[PBE] tetragonal BaSrHf2O6 (space group I-42m, tetragonal), (100) face, 8.7 Å slab: ionization energy = 5.77 eV
[SevenNet-l3i5 (machine-learned potential)] rhombohedral GeSb2Se2Te2 (space group R3m, rhombohedral), Bi substitutional on Te (next to 3 Sb), 1 of 8 replaced (remark: doubtful: it includes the strain energy of another functional's geometry): substitution energy = 0.43 eV
[PBEsol] Ge3Si3C2 (space group P3m1), (11-20) surface, 5.0 Å film: surface energy = 0.77 J/m²
[HSE06@PBE] hexagonal MoSeTe (space group P63mc, hexagonal), sheet, 2-layer-thick film: computed band gap = 1.17 eV
[PBEsol] CaHfAs2 (space group R-3m), Zr substituting for Hf, under -0.5% of biaxial strain in the (0001) plane ({111} on the underlying cubic axes), 1 in 7: substitution energy = -0.17 eV
[LDA] tetragonal FePt2Hg (space group P4/mmm, tetragonal), (110) face, 6.1 Å slab: density of states within about 0.2 eV of the Fermi level = 0.734 states/eV per atom, spin polarisation near the Fermi level = -59.39 %, largest spin moment on one atom = 3.309 μB
[PBEsol] epsilon-TaN (space group P-62m, hexagonal), (10-10) face, 16.5 Å slab: work function = 4.44 eV; vs measured: TaN (phase not stated): work function 4.3 eV (film, approximate, gate metal)
[PBEsol] In2O3, (0001) film, t ≈ 10 Å, outermost In atoms replaced with Y: electron affinity = 1.91 eV
[PBE+D4] monoclinic Ga4TeSe2S (space group P2/m, monoclinic), sheet, 2-layer-thick film: electron affinity = 3.85 eV
[Stillinger-Weber (force field)] trigonal HgZnSeTe (space group P3m1, trigonal): elastic constant C44 = 20.18 GPa, Poisson's ratio (Hill average) = 0.328, longitudinal speed of sound in a polycrystal = 3.414 km/s, transverse speed of sound in a polycrystal = 1.726 km/s, elastic Debye temperature = 189.3 K
[PBE] monoclinic OsRuAl4 (space group C2/m, monoclinic), (100) face, 12.5 Å slab: surface energy = 1.84 J/m²
[r2SCAN] orthorhombic CoNiSi2 (space group Pmn21, orthorhombic), (010) face, 10.3 Å slab: work function = 5.01 eV
[LDA] orthorhombic RuB2 (space group Pmmn, orthorhombic), (100) face, 5.7 Å slab: work function = 5.34 eV
[HSE06@PBE] ZrSn2S6 (space group C2/m), sheet, 2 layers: computed band gap = 1.87 eV
[PBEsol] rhombohedral Sc3GaO6 (space group R-3, rhombohedral): formation energy = -3.13 eV per atom
[PBE+D3(BJ)] monoclinic WMoS2Se2 (space group Cm, monoclinic), sheet, 2-layer-thick film (remark: doubtful): electron affinity = 3.90 eV
[r2SCAN] rhombohedral Hf2CoCuGe2 (space group R3m, rhombohedral): computed smallest direct gap = 1.152 eV
[r2SCAN] orthorhombic BaTe2O6 (space group Cmcm, orthorhombic): static dielectric constant = 26.9; vs measured: static permittivity 21 (ceramic, microwave frequency)
[PBEsol] alpha-CsCl (space group Pm-3m), (110) surface, 17.3 Å film: electron affinity = 0.93 eV
[PBE] GaAl3O6 (space group R3), neutral Al vacancy (site 2 of 3), 40-atom cell: net spin moment of the cell = 3 μB, largest spin moment on one atom = 0.252 μB
[rev-vdW-DF2] hexagonal NbWTe4 (space group P-6m2, hexagonal), neutral interstitial W, 24 atoms per supercell (remark: doubtful: the average over energy may be far from the value at the Fermi level itself, and can even change the other way): density of states within about 0.4 eV of the Fermi level = 0.548 states/eV per atom
[PBE] ScGaN2 (space group R-3m), O substituting for N, 1 in 14: lattice constant a = 3.132 Å, lattice constant c = 15.07 Å, mean distance from the doped site to its 6 nearest neighbours = 2.273 Å, change in volume per atom = 0.174 %
[GFN1-xTB (tight binding)] cubic Co3NiSi8 (space group Pm-3m, cubic): volume = 13.9 Å³ per atom
[r2SCAN] trigonal In2GaAs2Sb (space group P3m1, trigonal), Sn substitutional on In (next to 4 As), x_Sn = 25%: lattice constant a = 4.396 Å, lattice constant c = 10.56 Å, mean distance from the doped site to its 4 nearest neighbours = 2.673 Å, change in volume per atom = 2.258 %